Compound, Space group, Case, Method, Remark, Result
"amorphous multicomponent oxide with In, Ga and Zn cations in a mole ratio of 1:1:2", -, "O atom (of a hydroxyl; neighbours Zn at 2.08 Å (which has 4 O), Zn at 2.11 Å (4 O), In at 2.13 Å (5 O); H at 0.988 Å; 0.99 Å from the defect) at interstitial H (charge +1; as a hydroxyl; nearest metals Zn at 2.4 Å, Zn at 2.6 Å, Ga at 2.6 Å, In at 2.8 Å and Ga at 2.8 Å)", r2SCAN ΔSCF, "a learned potential made the glass; without the cell's charged background, about 0.2 eV higher per unit of positive charge", O 1s XPS binding energy shift vs. the mean over O atoms in the defect-free film 1.62 eV
M-phase (P21/c) ZrO2 (-111) film with 6 layers of metal ions and vacuum on both sides, -, "2x1 cell, bare film, Si-doped at 1 Zr sites, cell area 89 Å², dopants in the 2nd cation layer", one-shot HSE06 on r2SCAN+rVV10 orbitals and geometries, the same calculation in r2SCAN+rVV10 missed its lab check, energy of segregation from the middle of the slab (negative if exothermic) -0.146 eV per Si
α-cristobalite SiO2(101) with 4.9 single silanols per nm², -, "reaction O-SiH2I* + H2O → O-SiH2(OH)* + HI (co-reactant's ligand exchange; following O-H* + SiH2I2 → O-SiH2I* + HI; the grafted Si is bonded to one O of the surface), 1.63 nm² cell", ωB97M-V//r2SCAN+rVV10 with a CCSD(T) cluster correction, r2SCAN+rVV10 missed its lab check on barriers, "E_rev‡, largest minimum-to-saddle rise 0.78 eV"
the gas-phase ligand exchange Ti(CH3)F3 + Al(CH3)3 → Ti(CH3)2F2 + Al(CH3)2F, -, -, collision-limit rate theory on r2SCAN-D4//ωB97X-D3(BJ), "not checked against measurements; no saddle was found, and the real rate may be far lower", common logarithm of an upper bound on the second-order rate coefficient in cm³ molecule⁻¹ s⁻¹ at 100 °C in the infinite-pressure limit -10.3; common logarithm of an upper bound on the second-order rate coefficient in cm³ molecule⁻¹ s⁻¹ at 200 °C in the infinite-pressure limit -10.0; common logarithm of an upper bound on the second-order rate coefficient in cm³ molecule⁻¹ s⁻¹ at 300 °C in the infinite-pressure limit -9.8; common logarithm of an upper bound on the second-order rate coefficient in cm³ molecule⁻¹ s⁻¹ at 400 °C in the infinite-pressure limit -9.7
non-crystalline Ga2O3, -, "O atom (bonded to 3 Ga; 2.61 Å from the defect) at an O vacancy (charge 0; the missing O was bonded to 3 Ga; nearest metals Ga at 1.4 Å, Ga at 1.5 Å, Ga at 2.8 Å, Ga at 3.2 Å and Ga at 3.3 Å)", DFT-r2SCAN, not checked against measurements; a learned potential made the glass; with the core hole its sign may differ, "ΔEB(O 1s, initial state) with respect to the pristine-film O average -0.16 eV; initial-state O 1s core-level binding energy shift relative to the same atom in the defect-free structure 0.04 eV"
"initially bare Mo(100), then modified (added Cl: 2.5 per nm²)", -, "recoil ejection of MoCl from the surface, kick along the outward normal to the group MoCl as a whole with ligands that it shared with its neighbours, which has 9 Mo-Mo and 1 Cl-Mo bonds to the surface and whose Mo lies 2.12 Å below the highest atom, 0.79 nm² cell at 0 K, one trajectory after a recoil of 8.093 eV", r2SCAN molecular dynamics, -, height gain of the MoCl after 15.98 fs 0.53 Å; height gain of the MoCl after 33.83 fs 1.05 Å; height gain of the MoCl after 54.13 fs 1.56 Å; height gain of the MoCl after 77.26 fs 2.05 Å; height gain of the MoCl after 102.59 fs 2.51 Å; height gain of the MoCl after 137.41 fs 3.04 Å
single Bi adatom on 1L-WSe2, -, -, HSE06+D3(BJ)//r2SCAN+rVV10, the same calculation in r2SCAN+rVV10 missed its lab check on metal adatoms, "E_ads (vs. isolated atom, negative = bound) -0.554 eV"
"Si(NH2)3-NH2 + NH3 reaction in water (Si–N bond breaking, silicon nitride cluster model)", -, "3 added explicit waters, c(etchant) = 1 mol/L, along the associative path", r2SCAN-D4/SMD//B3LYP-D4, "this method missed its lab check; in ωB97M-V/SMD it lies below a neighboring minimum, so is no barrier from that side", Gibbs free energy of the fourth transition state (Si-N bond cleavage) relative to the separated reactants at 25 °C 50.9 kJ/mol
"near-interfacial As-centered dangling bond in Al2O3-on-In0.5Ga0.5As(110) (back-bond atoms: 2 Ga, 1 In)", -, "1.0 Å into the In0.5Ga0.5As from interface 1, the upper (110) face of In0.5Ga0.5As against Al2O3, total charge +1, reaction: As-H → bare As + H in a nearby bond", DFT-r2SCAN, "one path at one site in one model; the bonds that change differ from those named; more than one step, with one saddle converged; only H's modes are counted; not checked against measurements", "forward-barrier shift from zero-point motion with hydrogen -0.105 eV; change in forward barrier height due to zero-point energy, deuterated -0.074 eV; ΔE_ZPE,rev (H) -0.120 eV; ZPE correction to the reverse activation energy (D) -0.085 eV; ΔZPE of reaction for H 0.015 eV; zero-point energy contribution to ΔE of reaction, with deuterium 0.010 eV"
bare β-Si3N4 (10-10) surface, -, "Cl atom (bonded to Si of the surface; one of 2 alike) of reacted ZrCl4 (split into Cl2Zr (on N and Si) and 2 × Cl (on Si)), surface coverage 0.76 nm⁻²", PBEsol ΔSCF on r2SCAN+rVV10 geometries, not checked against measurements; other products may be lower, Cl 2p3/2 BE shift (reference: Cl attached to Zr in ZrCl4 vapor) -0.73 eV
polar orthorhombic (Pca21) Hf0.5Zr0.5O2 with Ba on 3.12% of the cation sites and compensating vacancies on 1.56% of the O sites, -, "biaxially strained (-2%) (111) film, single Zr16Hf15BaO63 SQS, coherent polarization reversal by exchange of the polar and nonpolar spacer layers", DFT-PBEsol, the same calculation in r2SCAN+rVV10 missed its lab check; real films switch at far lower fields, "Ec,int from the path's maximum slope, forward direction 9.1 MV/cm; intrinsic coercive field from the maximum slope of the switching path, backward 4.4 MV/cm"
gas-phase ligand-exchange TS for NbBr5 + SiH2I2 → NbBr4I + SiH2BrI, -, on the singlet potential energy surface, ωB97X-D3(BJ), -, incipient Si–Br bond distance 2.45 Å; Mayer bond order between the bond-forming Si and Br atoms 0.72
amorphous Ta3N5, -, "one Ar atom, at one cell's bottleneck, centred 1.65 Å from the nearest atom of the undisturbed glass, closest contact Ar to N 2.61 Å", r2SCAN+rVV10, not checked against measurements; a learned potential made the glass; bonds of the glass change; what the saddle joins is unconfirmed; the barrier is only a lower bound for its path; a lower path may be missing, "ETS − E_gas for permeation (TS: highest point of the easiest path through the glass, gas: free-gas reference state) 5.61 eV; diffusion energy barrier ΔE_diff (top of the easiest pathway through the glass, with the lowest-energy site as zero) 3.82 eV; ΔE_ZPE for the barrier to permeation 0.03 eV"
a-GaZnO (Ga:Zn = 1:5), -, "Zn atom (bonded to 4 O; 3.00 Å from the defect) at an O vacancy (charge 0; the missing O was bonded to 2 Ga and 1 Zn; nearest metals Ga at 1.6 Å, Ga at 1.8 Å, Zn at 2.5 Å, Zn at 3.0 Å and Zn at 3.4 Å)", LAK on r2SCAN geometries, such values missed their lab check; a learned potential made the glass, QCC C_Q for Zn-67 -6.6 MHz
HfO2, Pca21, "Zr on Hf's site next to interstitial O, charge -1, spin 1/2, about C1 symmetry, nucleus: Hf with 8 O at 2.02 to 2.88 Å, 2.88 Å from the atom with the most spin", DFT-HSE06, this charge is never the stable one; the electron may be partly the host's own; the isotropic part lacks core polarization, smallest-magnitude principal value of the ¹⁷⁷Hf hyperfine tensor -7.12 MHz; ¹⁷⁷Hf A-tensor eigenvalue of intermediate magnitude -7.17 MHz; ¹⁷⁷Hf principal hyperfine coupling constant (largest in magnitude) -8.11 MHz
"free-standing Hf0.5Zr0.5O2 slab (parent phase: polar orthorhombic Pca21, orientation: (010), cation layers: 6)", -, "c-axis polarization, alternating hafnium and zirconium planes, H2O uptake of 2 per 27 Å² per side", PBEsol on r2SCAN+rVV10 geometries, the same calculation in r2SCAN+rVV10 missed its lab check, "surface energy γ (mean of both faces, relative to the crystal and free H2O at 0 K) -0.19 J m-2"
trigonal Nb2N, P-31m, "vacancy-mediated migration of La, substituting for Nb, as a complex with a vacant Nb site", RPBE on r2SCAN geometries, the same calculation in r2SCAN missed its lab check, extrinsic diffusion activation energy (fixed vacancy concentration) 2.69 eV
cyclo[CCHCHCHCH] adsorbed on Si-terminated PtSi(011) (axes b < a < c) precovered with 15.8 Si per nm², -, A = 1.58 nm², RPBE//rev-vdW-DF2, the same calculation in rev-vdW-DF2 missed its lab check on clean surfaces; the surface itself rearranges; the search may have missed a lower arrangement of the layer, formation energy with CH4(g) and H2(g) as reference states 6.57 eV; coverage-induced change in adsorption energy from the clean surface (positive if weaker) 0.02 eV
pristine Si(100) in the p(2×2) buckled-dimer reconstruction after an uptake of 1.7 HF nm⁻², -, "recoil ejection of SiF from the surface, T = 0 K, supercell area 1.18 nm², one trajectory following a 8.453 eV outward normal recoil of the whole SiF species, with its Si atom 1.50 Å deeper than the topmost atom and 3 Si–Si bonds to the surface", r2SCAN molecular dynamics, -, potential energy gained by the system at time 101.8 fs 6.46 eV; potential energy gained by the system at time 127.3 fs 6.63 eV; potential energy gained by the system at time 157.3 fs 6.83 eV
a-InZnO (In:Zn = 1:3), -, "O atom (bonded to 5 Zn; to 4 Zn without the defect; 2.47 Å from the defect) at an O vacancy holding one H (charge -1; as H on metal; the missing O was bonded to 1 In and 3 Zn; nearest metals Zn at 1.3 Å, In at 2.0 Å, Zn at 2.1 Å, Zn at 2.3 Å and Zn at 3.1 Å)", DFT-r2SCAN, "such values missed their lab check; a learned potential made the glass; it may ionize in a larger cell; metals trap two of the electrons, and in HSE06 such forms are almost never as stable as charge +1", C_Q(¹⁷O) -3.03 MHz; electric field gradient asymmetry parameter 0.68
orthorhombic ZrSi2, Cmcm, "substrate-free layer, 0.84 nm thick, parallel to the (110) plane, 14 atomic planes, both surfaces truncated at the Si plane 0.37 Å above the next Si plane, current in the [001] direction at 300 K", RPBE on rescaled r2SCAN geometries, not checked against measurements, ballistic conductance divided by width (Gb/W) 4.16 G₀/nm; ballistic conductance per unit area 0.383 ×10¹⁵ S/m²; ballistic G/A as a fraction of the bulk value 1.01; conductivity relative to bulk at the same constant relaxation time 0.597
amorphous InGaZnO4 slab bearing 6.9 OH per square nanometer of surface, -, "band of the Si-H stretch of SiH2 bonded to N and O (the higher in wavenumber of 2 such; one mode per cell) at the reacting site before the step O-SiH2(NEt2)* + H2O → O-SiH2(OH)* + HNEt2 (earlier: SiH2(NEt2)2 binds at O-H and loses NEt2 as HNEt2), simulation cell of 1.2 nm²", DFT-PBEsol, "one small patch, and a learned potential made the glass", average length of the stretching bonds 1.499 Å
t-phase ZrO2 (P42/nmc) with 12.5% Sc (cation-site basis) and 3.12% compensating O vacancies (O-site basis), -, "in-plane lattice fixed to the polar phase's (001) plane at -2% biaxial strain, most stable orientation of this phase, one Zr28Sc4O62 special quasirandom structure", DFT-PBEsol, the same calculation in r2SCAN+rVV10 missed its lab check, "mean strain-clamped static permittivity, electronic plus ionic 38.2; static εr normal to the film (constant strain, C4 axis along the film normal) 22.2; minimum principal value of the static relative permittivity tensor at fixed strain 22.2; intermediate principal static dielectric constant (strain-clamped) 40.8; highest principal static relative permittivity at constant strain 51.7"
second transition state in the aqueous cleavage of the Si-N bond of Si(NH2)3-N(SiH3)2 (a cluster model of silicon nitride) by water (helped by acetic acid), -, "3 further explicit waters, etchant at 1 mol/L, associative path; at this point: H transfer", B3LYP-D4/C-PCM, -, length of the Si–N bond to the leaving group 1.768 Å; imaginary frequency magnitude 717 cm-1